Simulation summary

Task: estimate the RPBE result for the (110) surface of Pd4Ag3 (Immm).
Answer: ΔE_ads of undissociated O₂ at the RPBE level -0.36 eV

Q: What does RPBE give for the (116) surface of calcium platinum aluminum arsenide Ca₂Pt₇AlAs₃ (I4̄m2, No. 119)?
A: The ΔE_ads of undissociated O₂ at the RPBE level is -1.08 eV.

Task: estimate the RPBE result for the (311̄) surface of palladium silver germanide Pd₆Ag₃Ge (P2₁/m, No. 11).
Answer: ΔE_ads of undissociated O₂ at the RPBE level -0.36 eV